First-principles data

Crystal	Symmetry	System	Functional	Remark	Energy of substitution [eV]
stannite HgCu2SiTe4	-	As incorporated on the Te sublattice (As_Te), site fraction 1/16	DFT-PBEsol	-	0.43
CaCuPtGe2	I-4m2	Hf substituting for Ca, 1 in 5	DFT-PBEsol	-	1.14
hexagonal bismuth(III) phosphate	P3121	As incorporated on the P sublattice (As_P), site fraction 1/6	SevenNet-l3i5 (machine-learned potential)	-	3.98
Au3RbSi	R3	Pb incorporated on the Si sublattice (Pb_Si), site fraction 1/7	DFT-PBEsol	-	0.90
InZnLa	P63mc	Mg incorporated on the Zn sublattice (Mg_Zn), site fraction 1/8	DFT-HSE06	-	0.35
Nb5Ge3	Fmmm	Ir incorporated on the Ge sublattice (Ir_Ge) (10-fold site), site fraction 1/12	DFT-PBEsol	doubtful	0.80
MgO2 (magnesium peroxide)	Pa-3	Ga incorporated on the Mg sublattice (Ga_Mg), site fraction 1/16	DFT-HSE06	-	4.87
Al2CaBa2As4	P-1	Hg incorporated on the Al sublattice (Hg_Al), site fraction 1/8	DFT-HSE06	-	1.47
Bi2Rh3S2	I213	Se incorporated on the S sublattice (Se_S), site fraction 1/8	DFT-PBEsol	-	0.25
huntite (Mg3CaC4O12)	-	Se incorporated on the O sublattice (Se_O) (site 2 of 3), site fraction 1/24	MACE-MPA-0 (machine-learned potential)	-	5.46
Ba2In5Al3	C222	Sn substituting for Al (5-fold site), 1 in 9	r2SCAN+SOC	doubtful: it includes the strain energy of another functional's geometry	-0.11
PdPt2Si4	R-3m	Ir incorporated on the Pt sublattice (Ir_Pt), site fraction 1/8	DFT-r2SCAN	-	-0.15
1T-titanium(IV) sulfide	-	Se incorporated on the Ti sublattice (Se_Ti), site fraction 1/9	r2SCAN+D3(BJ)	-	5.61
Sc6O5	C2/m	F substituting for O (site 3 of 3), 1 in 15	DFT-r2SCAN	-	2.15
In2Ni3Se2	R-3m	Pt incorporated on the Ni sublattice (Pt_Ni), site fraction 1/12	vdW-DF-cx	doubtful: it includes the strain energy of another functional's geometry	-0.07
stannite Cu2HgSnSe4	I-42m	Si substituting for Sn, 1 in 5	DFT-PBEsol	-	-0.07